Computed values

compound	symmetry	system	theory	calculated bandgap [eV]
Pb4SnS3Se2	Imm2	(010) surface, 11.9 Å film	EV93	1.43
La2BiSn3O6Br3	Cm	-	DFT-PBEsol	1.93
half-Heusler YbPtSb	-	(110) face, 11.5 Å film	HISS	0.00
MgSc<sub>2</sub>B<sub>6</sub>	-	slab model of the (10-10) surface, about 14 Å thick ({11-20} on the underlying hexagonal axes), with Zr for the outermost Sc	DFT-HSE06	0.00